[rev-vdW-DF2] single Ru-for-Co substitution 4.1 Å under the mixed Al–Co termination of CoAl(110) (remark: this method missed its lab check on pure metals): substitution energy (Ru taken from solid Ru, Co returned to ferromagnetic solid Co) = -0.07 eV
[rev-vdW-DF2] Ge substituting for one Al atom at a depth of 5.5 Å in Al-terminated γ-TiAl(110), indexed on the four-atom unit cell (remark: this method missed its lab check on pure metals): substitution energy (Ge taken from solid Ge, Al returned to solid Al) = -0.28 eV
[r2SCAN+rVV10 on rescaled rev-vdW-DF2 geometries] TiSi₂(111) (Strukturbericht C54, Si termination) with B on one top-plane Si site, axes chosen so that a < b < c (remark: the same calculation in rev-vdW-DF2 missed its lab check on pure metals; the clean surface is partly reconstructed): substitution energy (B taken from gaseous BH3 minus 3/2 H2, Si returned to solid Si) = -0.24 eV, segregation energy (from the like site 4.4 Å deep, negative if this site is favored) = -0.65 eV
[BEEF-vdW on rescaled rev-vdW-DF2 geometries] O in place of one Si atom in the top plane of the Mo/Si-terminated tetragonal MoSi2(110) surface, optimized geometry has O off its nominal site (remark: the same calculation in rev-vdW-DF2 missed its lab check on pure metals): substitution energy (O taken from gaseous H2O minus H2, Si returned to solid Si) = 0.05 eV, segregation energy (from the like site 4.5 Å deep, negative if this site is favored) = -3.76 eV